Calculated properties

Sr6Ag3AlSn2 (space group No. 5) / PBEsol / lattice parameter a: 10.62 Å / lattice constant b: 12.10 Å / lattice parameter c: 6.501 Å / ρ: 4.842 g/cm^3 / mean nearest-neighbour distance: 3.044 Å / angle β between the conventional lattice vectors a and c: 113.9 °
BaSrAgBi (space group No. 216) / TM / atomic volume: 33.6 A^3/atom
Zn3CoN (space group No. 123), +2% uniaxial strain along [001], other dimensions held / PBEsol+DMFT / largest screened d-shell local moment in the paramagnetic phase: 0.486 Bohr magnetons / max. instantaneous d moment: 1.456 Bohr magnetons / QP mass enhancement: 1.761
MgSe (magnesium selenide) (space group No. 160), +1.6% uniaxial strain along [1-100], other dimensions held / r2SCAN (remark: without LO-TO splitting) / highest-frequency Γ mode without LO–TO splitting: 311 1/cm